{"compound": "BaMg2InGa(101) surface", "space_group": "No. 107", "system": "terminated by Ba over Mg and, on the other side, terminated by Mg over Ga", "method": "r²SCAN", "mean surface energy [J/m²]": 0.83, "mean tensile surface stress averaged over directions [N/m]": 0.0}
{"compound": "PrRh2P2(001) surface", "space_group": "No. 129", "system": "terminated by Pr over Rh and, on the other side, terminated by P over 2 Rh", "method": "r²SCAN", "mean surface energy [J/m²]": 1.65, "mean tensile surface stress averaged over directions [N/m]": -0.8}
{"compound": "K2HgCl4·H2O(001) surface", "space_group": "No. 55", "system": "terminated by HgO over 2 Cl and, on the other side, terminated by K2Cl2 over HgO", "method": "r²SCAN", "mean surface energy [J/m²]": 0.22, "mean tensile surface stress averaged over directions [N/m]": 0.1}
{"compound": "Cu2Ga2SeS3(11-1) surface", "space_group": "No. 5", "system": "terminated by GaS2 over Cu and, on the other side, terminated by CuGaSeS over Cu", "method": "r²SCAN", "mean surface energy [J/m²]": 0.50, "mean tensile surface stress averaged over directions [N/m]": 0.5}
{"compound": "Co3In2S2", "space_group": "R-3m", "system": "(01-12) surface, ending in S over 2 Co and, on the other side, ending in CoIn2 over S", "method": "r²SCAN", "mean surface energy [J/m²]": 1.06, "mean tensile surface stress averaged over directions [N/m]": 0.3}
{"compound": "MgRh6Al5(001) surface", "space_group": "No. 71", "system": "terminated by Rh2Al2 over Rh2Al2 and, on the other side, terminated by MgRh2Al over Rh2Al2", "method": "r²SCAN", "mean surface energy [J/m²]": 2.09, "mean tensile surface stress averaged over directions [N/m]": 2.5}
{"compound": "HfPtAl(11-22) surface", "space_group": "No. 190", "system": "terminated by Pt over HfPt and, on the other side, terminated by PtAl over Hf", "method": "r²SCAN", "mean surface energy [J/m²]": 1.87, "mean tensile surface stress averaged over directions [N/m]": 2.1}
{"compound": "Pt5SnSi(100) surface", "space_group": "No. 123", "system": "terminated by Pt3Si over Pt2Sn and, on the other side, terminated by Pt2Sn over Pt3Si", "method": "r²SCAN", "mean surface energy [J/m²]": 1.85, "mean tensile surface stress averaged over directions [N/m]": 2.2}
{"compound": "Sc5SiS4(100) surface", "space_group": "No. 87", "system": "terminated by ScS over ScSi and, on the other side, terminated by ScS over ScS, ScS and ScSi", "method": "r²SCAN", "mean surface energy [J/m²]": 0.93, "mean tensile surface stress averaged over directions [N/m]": 1.2}
{"compound": "La3Ni2As2N3(001) surface", "space_group": "No. 139", "system": "terminated by LaN over N and, on the other side, terminated by N over La", "method": "r²SCAN", "mean surface energy [J/m²]": 0.93, "mean tensile surface stress averaged over directions [N/m]": 2.2}
{"compound": "NbCoIrZn(100) surface", "space_group": "No. 216", "system": "terminated by CoIr over NbZn and, on the other side, terminated by NbZn over CoIr", "method": "r²SCAN", "mean surface energy [J/m²]": 2.81, "mean tensile surface stress averaged over directions [N/m]": 3.4}
{"compound": "CuZn2InSe4", "space_group": "I-42m", "system": "(110) surface, ending in Se over 2 Zn and, on the other side, ending in CuInSe2 over Se", "method": "r²SCAN", "mean surface energy [J/m²]": 0.42, "mean tensile surface stress averaged over directions [N/m]": 0.2}